Calculated properties

According to HSE06, Cl<sub>6</sub>GeK<sub>2</sub>Zn (R3) (ε<sub>biax</sub> = -1.5% in the (10-10) plane) has a min. optical phonon freq. at Γ (imag. as negative) of 31.28 cm⁻¹. At the r²SCAN+D3(BJ)-ATM level, Y4N2Br5Cl (Cm) shows an average volume per atom of 24.9 A^3/atom. According to HSE06, Ag<sub>5</sub>Pd (Cmmm) (ε<sub>biax</sub> = +1.6% in the (100) plane) has an average volume per atom of 17.4 A^3/atom. At the r²SCAN level, HfRuSi (Pnma) shows an E<sub>form</sub> of -0.98 eV atom⁻¹.